Computed values

crystal, symmetry, system, method, remark, result
reaction of HF2⁻ with Ge(OGeH3)(GeH3)2-GeH3 in water breaking the Ge-Ge bond (cluster model of Ge under native GeOx), -, "3 extra explicit H2O, [etchant] = 1 M, direct route, no adduct", LC-ωPBE-D3(BJ)/SMD//B3LYP-D4, this method missed its lab check; the change with temperature is unreliable; ωB97M-V's barriers for Ge and SiGe are far above those from measured etch rates, log10 of the Eyring rate constant per bond (s⁻¹) at 80 °C and 1 M etchant -9.5
the gas-phase protolysis SiCl(CH3)3 + CH3CH2OH → SiCl(CH3)2(OCH2CH3) + CH4, -, -, transition-state theory with Eckart tunneling on PW6B95-D3(BJ)//ωB97X-D3(BJ), the same calculation in ωB97M-V missed its lab check on rates, log₁₀[k_∞(100 °C)/(cm³ molec⁻¹ s⁻¹)] -36.6; log₁₀[k_∞(200 °C)/(cm³ molec⁻¹ s⁻¹)] -32.1; log₁₀[k_∞(300 °C)/(cm³ molec⁻¹ s⁻¹)] -29.1; log₁₀[k_∞(400 °C)/(cm³ molec⁻¹ s⁻¹)] -27.0
reaction of adsorbed NH3 with adsorbed F to give adsorbed NH2 and adsorbed HF on Rh(111) pre-covered with 11.9 F atoms per nm², -, periodic surface cell of 1.01 square nanometres, r2SCAN+rVV10//rev-vdW-DF2, "the same calculation in rev-vdW-DF2 missed its lab check on clean surfaces' barriers; the barrier may be too high, as the path starts above the reactants' lowest state; the saddle has no imaginary mode on a rigid slab; the slab's lower magnetic state isn't used; it binds differently on the clean surface", "transition-state destabilization relative to the clean surface, both energies referenced to the gas (positive = less stable) 0.93 eV"
N diffusion along the Σ9 (221)[1-10] STGB in fcc Cu, -, -, RPBE, the same calculation in r2SCAN missed its lab check, energy of the segregated solute minus that at its most stable site in bulk Cu -0.39 eV
zircon-type O4SiZr, -, "defect pair of La substituting for Zr and P substituting for Si (La_Zr–P_Si), charge state -2", DFT-r2SCAN, -, average Bader charge of 2 O atoms 3.1 Å from the defect center -1.50 e; q_Bader(Si) for one atom 3.1 Å from the defect center 3.13 e; q_Bader(O) for one atom 3.2 Å from the defect center -1.50 e; q_Bader(O) for one atom 3.7 Å from the defect center -1.50 e; q_Bader(Zr) for one atom 3.7 Å from the defect center 2.73 e; q_Bader(O) for one atom 3.9 Å from the defect center -1.46 e
S at the Σ3 (111)[1-10] symmetric tilt grain boundary of bcc W, -, "lowest-energy site, one solute atom per 0.70 nm²", DFT-r2SCAN, -, shortest S–W interatomic distance involving the solute 2.23 Å; S solute charge from Bader analysis -1.25 e; Voronoi volume V_V of solute S 13.1 Å³
P in-diffusion at Sc-terminated ScSi(010), -, "axes c < a < b, 1.7 P atoms/nm², from its most stable site on the surface to that 2.15 to 4.3 Å deep", r2SCAN+rVV10 + harmonic transition-state theory on rescaled rev-vdW-DF2 geometries and vibrations, "not checked against measurements; run without spin, though it may be magnetic; the saddle leads to a state with a displaced host atom", decadic logarithm of the 200 °C rate coefficient in s⁻¹ -30.7; decadic logarithm of the 300 °C rate coefficient in s⁻¹ -23.2; decadic logarithm of the 400 °C rate coefficient in s⁻¹ -18.0
adsorbate-free Ru (0001) facet, -, "C atom (bonded to H and 2 C, and to Ru of the surface; C-C 1.44 to 1.46 Å, C-surface Ru 2.24 Å) of intact adsorbed Ru(acac)3, surface coverage 0.63 nm⁻²", r2SCAN+rVV10, "partly dissociated, with a bond stretched by over 18%", bond length d(C-H) 1.09 Å; perpendicular height above the outermost heavy atom of the adsorbate-free substrate 2.2 Å
"HfO2(001) (monoclinic, fluorinated, bridging F: 7.6 nm⁻²)", -, "surface Hf atom (bonded to 4 O and 2 F, and to N of the adsorbate; 0.9 Å below the adsorbate-free surface's top heavy atom; one of 2 alike) beside intact adsorbed Hf(NMe2)4, surface coverage 0.95 nm⁻²", r2SCAN+rVV10, "one of several forms of this termination; the surface is metastable, as it has a lower form", distance from Hf to its nearest bonded O neighbour 1.94 Å; distance from Hf to its farthest bonded O neighbor 2.42 Å; distance from Hf to its nearest bonded F neighbour 2.11 Å; distance from Hf to its farthest bonded F neighbor 2.15 Å; interatomic distance of the Hf-N bond (substrate to adsorbate) 2.32 Å
clean Si0.5Ge0.5(100)-p(2×2) with buckled dimers, -, "C atom (bonded to 3 C) of intact adsorbed Ru(EtCp)2, surface coverage 0.82 nm⁻²", PBEsol ΔSCF on r2SCAN+rVV10 geometries, "its lab check passed, but had no case like this; one random arrangement of the alloy; partly dissociated, with a bond stretched by over 18%; less sure, as electrons probably drifted into a level that the hole pulls down", "C 1s binding energy (referenced to the vacuum level of the adsorbate-free surface, calibrated to one measured line) 289.18 eV"
"AlH2(CH3O) adsorbate on D0₂₃-type ZrAl3(110), Al termination", -, -, rev-vdW-DF2, -, C–O bond length in the adsorbate 1.44 Å; longest intra-adsorbate Al-H bond length 1.84 Å
an extra Ru atom in hydrogenated amorphous silicon carbonitride (SiCN:H) with 21% H, -, mean over cells' lowest sites, r2SCAN+rVV10 on r2SCAN geometries, not checked against measurements; the glass is a bond-switching model; charge or spin leaves the guest in some cells; the guest binds to a flaw of the glass in some cells; inside a band, ε(+3/+2) − E_v -1.06 eV
interstitial H near the interfaces of the HfO2/SiO2 stack on Si(001), -, "2.8 Å into the amorphous SiO2 from interface 3, the second interface of SiO2 with HfO2, bonded to 1 O at charge +1, bonded to 1 Si at charge -1, Fermi level at the VBM of Si, against H2 molecules", HISS, one site in one model; not checked against measurements, "ΔE_f, charge state +1 -0.28 eV"
bare β-Ga2O3(010), -, "ordered monolayer of the amine C12H27N (R-NH2 → RNH2*, R = dodecyl), 4.37 molecules per square nanometre, with 3 in the computational cell", rev-vdW-DF2, "not checked against measurements; the uncoated surface has a lower, rebuilt form; includes a rearrangement of the surface", "average reaction energy per adsorbate (uncoated surface and gas as reference, negative = favourable) -2.48 eV; monolayer formation energy per unit area from the uncoated surface and the gas (negative if favourable) -10.8 eV/nm²"
gas-phase dissociative ionization e⁻ + Cu(nacnac)(N2) → Cu(nacnac) + N2⁺ + 2 e⁻, -, "nacnac: N,N'-dimethyl-2,4-pentanediiminato", ωB97M-V//ωB97X-D3(BJ), not checked against measurements, thermochemical reaction threshold ΔE(0 K) 16.40 eV
a Ga dangling bond (backed by three N) with added Br near the interface of SiO2 on the polar faces of GaN, -, "0.7 Å into the GaN from interface 1, the Ga face, (0001), of GaN against SiO2", DFT-HSE06, one site in one model; a metastable level; a lower structure may be missing; the passivant also bonds to other atoms; the passivant doesn't stay bonded at the defect; the defect moves or rebonds away from this site; a nearby site is lower; a lower state of another sort isn't counted; this method missed its lab check, thermodynamic charge-state transition energy (+1/0) from the valence band top of GaN 0.48 eV
SiH3CH3* → SiH2CH3* + H* on Co/Si-terminated CoSi(100) with 1.9 EtCp/nm² preadsorbed, -, periodic surface cell of 1.56 square nanometres, harmonic transition-state theory on r2SCAN+rVV10//rev-vdW-DF2, the same calculation in rev-vdW-DF2 missed its lab check on clean surfaces' barriers; it may split as it lands; the slab's lower magnetic state isn't used, base-10 logarithm of the forward reaction rate constant in s⁻¹ at 200 °C 11.8; base-10 logarithm of the forward reaction rate constant in s⁻¹ at 300 °C 12.0; base-10 logarithm of the forward reaction rate constant in s⁻¹ at 400 °C 12.1
"BPSG (Si28B6P4O75 model, Si:B:P = 14:3:2)", -, "reaction P-O + HBr → P-Br + H-O of one molecule with one P-O bond, one 1.56 Å bond chosen for a low-energy saddle point, first coordination shell 4 O around the attacked P and 1 B + 1 P around the leaving O, whose bond angle is 110°", PBE0-D3(BJ) on r2SCAN+rVV10 geometries, the same calculation in r2SCAN+rVV10 missed its lab check on reaction energies; the glass is a bond-switching model; other bonds change too; includes a lasting rearrangement of the glass, E(product) − E(empty glass) − E(free molecule) 0.45 eV
low-density amorphous InGaZnO4 (4.75 g/cm³), -, "O atom (bonded to 1 In, 1 Ga and 1 Zn; to 2 In, 1 Ga and 1 Zn without the defect; 2.95 Å from the defect) at an O vacancy (charge +2; the missing O was bonded to 1 In, 1 Ga and 2 Zn; nearest metals Zn at 1.9 Å, Ga at 2.2 Å, In at 2.6 Å, Zn at 2.7 Å and Zn at 3.0 Å)", DFT-r2SCAN, "not checked against measurements; a learned potential made the glass; includes a lasting rearrangement of the glass; without the cell's charged background, about 0.2 eV higher per unit of positive charge; with the core hole its sign may differ", "O 1s binding energy shift without final-state effects, relative to the O average in the defect-free film -0.29 eV; initial-state chemical shift of the O 1s XPS binding energy from the same atom's defect-free value -0.19 eV"
a free-standing (010) film of 6 cation layers cut from non-polar orthorhombic (Pbcn) ZrO2, -, "indexed on a 5.0 × 5.6 × 5.2 Å cell, with 1 H2O taken up on each face per 26 Å² cell", one-shot HSE06 on r2SCAN+rVV10 orbitals and geometries, not checked against measurements; the Pbcn crystal isn't quite a minimum; it may have no barrier to the lower form; sensitive to the arrangement of H; only metastable; the k-mesh can miss a band edge, "electron affinity from the bulk CBM, averaged over both surfaces 1.94 eV"
wurtzite GaN with In on 8.33% of the cation sites, -, "(0001) film at -1% biaxial strain, one quasi-random Ga44In4N48 cell, uniform polarization reversal through the layered hexagonal structure", DFT-PBEsol, not checked against measurements, polarisation switching barrier 590.0 meV per formula unit; energy difference between the reversed and initial states at fixed dopant positions 0.0 meV per formula unit; switched charge density along c divided by two (P_s) 135.1 μC cm⁻²
GaSb, F-43m, "shear plane (111), shear direction [-1-12], remaining stresses zero", DFT-r2SCAN, -, interatomic distance of the most elongated Ga-Sb neighbor pair at 31.5% applied shear strain 2.836 Å
ZB AsGa, -, "W substituting for Ga (W_Ga), charge 0, spin 1/2, about D2d symmetry, nucleus: As with 4 Ga at 2.45 to 2.46 Å, 4.7 Å from the atom with the most spin, mean of 4 alike", DFT-HSE06, the ground state is unsure; the isotropic part lacks core polarization; in a test radical the isotropic part was over 25% off the all-electron value, Fermi contact hyperfine constant of ⁷⁵As 4.75 MHz; ⁷⁵As anisotropic hyperfine constant b (A∥ = a + 2b) 0.50 MHz
gas-phase dissociative ionization e⁻ + MnCp(CO)(PF3) → MnCp(CO) + PF3⁺ + 2 e⁻, -, -, PBE0-D3(BJ)//ωB97X-D3(BJ), not checked against measurements; a ground state's spin is unsure, thermochemical reaction threshold ΔE(0 K) 12.05 eV